DFT results

A Zn atom (neighbours O at 1.80, 1.85 and 1.99 Å; nearest metal Zn at 2.85 Å; 2.4 Å from the defect) at an O vacancy (charge +2; the missing O was bonded to 2 In, 1 Ga and 1 Zn; nearest metals In at 2.3 Å, Zn at 2.4 Å, In at 2.4 Å, Ga at 2.7 Å and Zn at 3.2 Å) in a-InGaZnO4 obtained at a quenching rate of 3 K ps⁻¹ was studied in LAK ΔSCF on r²SCAN geometries (remark: not checked against measurements; a learned potential made the glass; without the cell's charged background, about 0.2 eV higher per unit of positive charge), where its Zn 2p chemical shift in binding energy, referenced to the average of all Zn sites in the defect-free film equals 1.06 eV.